Computed values

Formula & Symmetry & System & Method & Remark & Result \\
\hline
aluminum- and yttrium-doped Pca2_1 Hf$_{0.5}$Zr$_{0.5}$O$_{2}$ with the two dopants on 3.12% and 3.12% of the cation sites respectively and 1.56% of the O sites vacant for charge compensation & - & zero stress, one Hf$_{15}$Zr$_{15}$AlYO$_{63}$ special quasirandom structure (SQS) & r2SCAN+rVV10 & - & volume per cation site 33.69 Å3; mean polar shift of the anions from ideal fluorite positions 0.252 Å \\
amorphous InGaZnO4 & - & Zn atom (bonded to 4 O at 1.94 to 2.02 Å), defect-free, quenched sample 7 & LAK on r2SCAN geometries & such values missed their lab check; a learned potential made the glass & ⁶⁷Zn NQCC (C_Q) -11.2 MHz \\
CaSn$_{3}$ & Pm-3m & r2SCAN-optimized geometry & HSE06 + Boltzmann transport with a constant mean free path & not checked against measurements; the lattice has imaginary phonons at 295 K in one or more functionals & transverse ordinary magnetoresistance Δρ/ρ$_{0}$ (three-axis mean, B × mean free path = 100 T·nm) 7.2 %; transverse ordinary magnetoresistance Δρ/ρ$_{0}$ (three-axis mean, B × mean free path = 1000 T·nm) 130 %; longitudinal orbital magnetoresistance Δρ/ρ at Bℓ = 100 T nm, averaged over three axes 2.3 %; longitudinal orbital magnetoresistance Δρ/ρ at Bℓ = 1000 T nm, averaged over three axes 25 % \\
half-monolayer (2×1) phase of O in triply coordinated sites on Mo(110) & - & N atom (bonded to 2 C and Sn; one of 2 alike) of intact adsorbed Sn(NMe2)4, adsorption density 0.89 nm⁻² & r2SCAN on r2SCAN+rVV10 geometries & the hole is probably overscreened in this small cell & N Bader charge (core-hole state, incl. hole charge) -1.19 e; change in adsorbate Bader electron population from the ground state to the core-hole state (overestimates electron transfer) 0.50 \\
clean (110) facet of W & - & tetrakis(dimethylamido)zirconium adsorbed on a full inhibitor layer of butanethiol (bound by BuSH → C4H9* + S* + ½ H2; 2.7 per nm²), less one molecule per cell,, lateral cell area: 1.48 nm² & rev-vdW-DF2//r2SCAN+rVV10 & not checked against measurements; its electronic state is in doubt & non-dissociative adsorption energy (negative if bound) -0.95 eV \\
Si$_{3}$H$_{8}$* → SiH$_{3}$SiH$_{2}$SiH$_{2}$* + H* on Si-terminated CoSi$_{2}$(111) with 16.1 Si/nm² preadsorbed & - & simulation cell of 1.12 nm² in the surface plane & RPBE//rev-vdW-DF2 & the reactant is unbound in this method, so this means little & transition-state energy relative to the adsorbed reactant 0.72 eV \\
the gas-phase reaction Y(NEtMe)3 + NH3 → Y(NH2)(NEtMe)2 + HNEtMe & - & - & PBE0-D3(BJ) & not checked against measurements & reaction enthalpy at 298 K 0.8 kJ mol⁻¹; reaction entropy ΔS$_{r}$ (298 K, 1 bar) 41 J/(mol K) \\
added Sr atom in a-SiO$_{2}$ & - & defect charge +2, ensemble average over cells & r2SCAN+rVV10 on r2SCAN geometries & not checked against measurements; a learned potential made the glass & overall barrier to travel 10 Å from the most stable position 1.20 eV \\
reaction Co(CH3C(CH2)CH3)(tmeda)Cl* → Co(tmeda)Cl* + CH3C(CH2)CH3* on Al/Co-terminated CoAl(110) & - & tmeda: tetramethylethylenediamine & harmonic transition-state theory on rev-vdW-DF2 & this method missed its lab check on barriers; the barrier may be far too high, as the path may not begin at the reactant's lowest pose; no saddle, as the path falls straight to the products; further bonds break past the saddle & log10 of the reverse reaction rate per site in s⁻¹ at unit coverages and 300 °C 0.1 \\
the gas-phase reaction WO3 → WO2 + O & - & - & ωB97M(2)//PBE0-D3(BJ) & not checked against measurements & reaction enthalpy at 298 K 594.5 kJ mol⁻¹ \\
gaseous Hf(MeCp)2Me & - & name: methylbis(methylcyclopentadienyl)hafnium & ωB97M-V//ωB97X-D3(BJ) & - & Hf-centred 5d character of the orbital holding the additional electron in the structurally relaxed anion 56 %; C-centred 2p character of the orbital holding the additional electron in the structurally relaxed anion 27 %; Hf-centred 6s character of the orbital holding the additional electron in the structurally relaxed anion 12 %; root-mean-square radius of the excess electron's orbital at the optimized anion geometry 2.2 Å \\
amorphous Al2O3 with 7.2 OH per nm² & - & reaction Ru(tmm)(CO)3 → Ru(tmm)(CO)2* + CO (Ru(tmm)(CO)3 = tricarbonyl(trimethylenemethane)ruthenium) at a full inhibitor layer of aniline (bound by aniline + OH* → C6H6N* + H2O; 4.5 per nm²), less one molecule per cell,, 1.11 nm² cell & ωB97M-V//r2SCAN+rVV10 & not checked against measurements; from a constrained structure, not a true saddle; one patch of a glass that a learned potential made; the slab has a lower form & transition-state energy relative to the separated reactants 2.88 eV; ΔE‡ (from the adsorbed state) 3.44 eV; change in transition-state energy due to the inhibitor (inhibited − uninhibited, most favorable site on each) 2.18 eV \\